DFT results

compound, space group, system, method, remark, E_surf [J/m²]
RhRuTaGe(100) surface, I-4m2, thickness t = 6.0 Å, HSE06, doubtful: it includes the strain energy of another functional's geometry, 2.69
SrN6(010) surface, Fddd, thickness t = 11.5 Å, HSE06, -, 0.31
AuPtCaSr(110) surface, F-43m, thickness t = 7.6 Å, r2SCAN+rVV10, doubtful: it includes the strain energy of another functional's geometry, 0.82
Ba2PdGe, R3m, "(11-20) surface, 4.5 Å film", PET-MAD-S 1.6 (machine-learned potential), -, 0.53
CuLa3(110) surface, P4/mmm, thickness t = 12.8 Å, LDA, doubtful: it includes the strain energy of another functional's geometry, 0.89
GaPd7As2(100) surface, I4/mmm, thickness t = 7.9 Å, MACE-MPA-0 (machine-learned potential), -, 0.97
GaAuSe2(101) surface, I-42m, thickness t = 15.4 Å, HISS, doubtful: it includes the strain energy of another functional's geometry, 0.25
CaSc2Pd2, P4/mbm, "(100) surface, 11.7 Å film", PET-MAD-S 1.6 (machine-learned potential), -, 1.19
Ti2Pd2InBi, I-42d, "(110) surface, 4.4 Å film", WC, doubtful: it includes the strain energy of another functional's geometry, 1.43
BiAu4Pd5(110) surface, P4/mmm, thickness t = 9.5 Å, HSE06, doubtful: it includes the strain energy of another functional's geometry, 0.86
FeCo3Ni2, P3m1, "(11-20) surface, 4.9 Å film", HSE06, doubtful: it includes the strain energy of another functional's geometry, 1.86
Ca2Al3, Fdd2, "(100) surface, 5.1 Å film", PET-MAD-S 1.6 (machine-learned potential), -, 0.87
Ag3Au2La4(10-10) surface, P-3m1, thickness t = 8.8 Å, HSE06, doubtful: it includes the strain energy of another functional's geometry, 0.88
Pt2HfSi2(100) surface, I4/mmm, thickness t = 7.9 Å, vdW-DF-C09, doubtful: it includes the strain energy of another functional's geometry, 1.86
Sc3RhAu2, P4/mmm, "(101) surface, 9.4 Å film", HSE06, doubtful: it includes the strain energy of another functional's geometry, 1.58
SrMg2InGe, I4mm, "(100) surface, 6.8 Å film", HSEsol, doubtful: it includes the strain energy of another functional's geometry, 0.93
PdGeBi(100) surface, C2/m, thickness t = 17.5 Å, r2SCAN+D3(BJ)+SOC, doubtful: it includes the strain energy of another functional's geometry, 0.72
CuAu2(10-10) surface, P-62m, thickness t = 13.0 Å, GGA-PBEsol, -, 1.24
InCo2Y(001) surface, Pmma, thickness t = 7.1 Å, r²SCAN, doubtful, 0.85
ε-iron monosilicide(001) surface, -, thickness t = 8.8 Å, GGA-PBEsol, doubtful, 2.58
AgPd2Y4(10-11) surface, R-3m, thickness t = 12.6 Å, GGA-PBEsol, -, 1.17
LiBa2CuP2, P-6m2, "(11-20) surface, 10.7 Å film", HSE06, -, 0.74
Co5Si(110) surface, P4/mmm, thickness t = 3.6 Å, HSE06, doubtful: it includes the strain energy of another functional's geometry, 1.68
CaIrO3-type magnesium metagermanate(110) surface, -, thickness t = 5.4 Å, HSE06, -, 1.18
Sn2In4Au3(100) surface, I-4m2, thickness t = 7.0 Å, HSE06, doubtful: it includes the strain energy of another functional's geometry, 0.62
Sr2Cu6As5, I4/mmm, "(101) surface, 8.2 Å film", rev-vdW-DF2, doubtful: it includes the strain energy of another functional's geometry, 0.76
MoTiSi(10-10) surface, P-62m, thickness t = 5.9 Å, PET-OMat-S (machine-learned potential), -, 2.37
Ta3B2(101) surface, P4/mbm, thickness t = 4.3 Å, PET-OMat-S (machine-learned potential), -, 3.40
BaMgAu2Zn2, P-3m1, "(10-10) surface, 3.9 Å film", GGA-PBEsol, -, 1.04
InCr2Cl6(11-20) surface, P-31m, thickness t = 9.3 Å, r²SCAN, -, 0.14
MnTaTi4(010) surface, C2/m, thickness t = 4.4 Å, GGA-PBEsol, -, 2.14
Al5NiCo4(110) surface, P4/mmm, thickness t = 8.0 Å, r²SCAN, -, 2.27